Computed values

monoclinic HfO₂(001) after amination, with bridge-bonded NH₂ at 3.8 nm⁻² and bridge-bonded OH at 3.8 nm⁻², O atom (in C6O6W; bonded to C, and to 2 Hf of the surface) of reacted W(CO)6 (turned into C6H2NO6W (with NH2 from the slab, on Hf)), θ = 0.95 nm⁻²
functional: PBEsol ΔSCF on r²SCAN+rVV10 geometries
remark: its lab check passed, but had no case like this; the surface is metastable, as it has a lower form; other products may be lower
core-level O 1s binding energy (from the vacuum level of the adsorbate-free surface, calibrated to one measured line): 536.39 eV
core-level O 1s binding-energy shift (relative to the substrate's own line): 1.58 eV

OH-terminated α-cristobalite SiO₂(101) bearing 4.9 single Si–OH groups per square nanometer, surface O atom (bonded to Si, and to V of the adsorbate; 0.4 Å below the adsorbate-free surface's top heavy atom) beside the adsorbed product of the step O-VCl3* + H2O + H2O → O-VCl2(OH)* + HCl + H2O (earlier: VCl4 binds at O-H and loses Cl as HCl), θ = 0.61 nm⁻²
functional: PBEsol ΔSCF on r²SCAN+rVV10 geometries
remark: its lab check passed, but had no case like this; the product may have lower forms
core-level O 1s binding energy (from the vacuum level of the adsorbate-free surface, calibrated to one measured line): 537.75 eV
core-level O 1s binding-energy shift (relative to the substrate's own line): -0.19 eV

hydroxylated α-Al2O3(0001), with 15.3 bridging OH per nm², surface O atom (bonded to H and 2 Al, and to Al of the adsorbate; donating 2 H bonds to O; 0.1 Å below the adsorbate-free surface's top heavy atom; one of 2 alike) beside the adsorbed product of the step O-AlH2(NEtMe2)* + H2O → O-AlH(OH)(NEtMe2)* + H2 (earlier: AlH3(NEtMe2) binds at O-H and loses H as H2), coverage 0.73 per nm²
functional: r²SCAN ΔSCF on r²SCAN+rVV10 geometries
remark: its lab check passed, but had no case like this; the product may have lower forms
core-level O 1s binding energy (from the vacuum level of the adsorbate-free surface, calibrated to one measured line): 535.87 eV
core-level O 1s binding-energy shift (relative to the substrate's own line): 1.63 eV
initial-state part of the O 1s shift (relative to the substrate's own line): 0.98 eV
final-state (screening) part of the O 1s shift (relative to the substrate's own line): 0.65 eV

hydroxylated wurtzite-phase ZnO(10-10) carrying 3.0 terminal and 3.0 bridging OH with 3.0 co-adsorbed H₂O per nm², surface O atom (bonded to H and Zn, and to Mg of the adsorbate; 0.1 Å above the adsorbate-free surface's top heavy atom) beside the adsorbed product of the step O-H* + MgCp2 → O-Mg(C5H5)* + CpH, θ = 0.75 nm⁻²
functional: HSE06 ΔSCF on r²SCAN+rVV10 geometries
remark: its lab check passed, but had no case like this; the product may have lower forms
core-level O 1s binding energy (from the vacuum level of the adsorbate-free surface, calibrated to one measured line): 536.02 eV
core-level O 1s binding-energy shift (relative to the substrate's own line): 1.07 eV

hydroxylated anatase TiO2(001), with 4.7 terminal OH per nm², surface O atom (bonded to 2 H and Ti; donating 2 H bonds to O; 0.3 Å above the adsorbate-free surface's top heavy atom) beside reacted HF (split into F (on Ti) and H (on O)), coverage 0.78 per nm²
functional: HSE06 ΔSCF on r²SCAN+rVV10 geometries
remark: its lab check passed, but had no case like this; the real surface's full reconstruction is left out; other products may be lower
core-level O 1s binding energy (from the vacuum level of the adsorbate-free surface, calibrated to one measured line): 539.12 eV
core-level O 1s binding-energy shift (relative to the substrate's own line): 3.37 eV

hydroxylated (0001) surface of hexagonal La₂O₃ with 10.0 OH groups per nm², surface O atom (bonded to H and 2 La, and to Al of the adsorbate; donating an H bond to O; 0.1 Å above the adsorbate-free surface's top heavy atom) beside the adsorbed product of the step O-AlMe2* + H2O → O-AlMe(OH)* + CH4 (earlier: AlMe3 monomer binds at O-H and loses Me as CH4), θ = 0.83 nm⁻²
functional: PBEsol ΔSCF on r²SCAN+rVV10 geometries
remark: its lab check passed, but had no case like this; one of several forms of this termination; the surface is metastable, as it has a lower form; the product may have lower forms; a little less sure, as it converged slowly
core-level O 1s binding energy (from the vacuum level of the adsorbate-free surface, calibrated to one measured line): 535.25 eV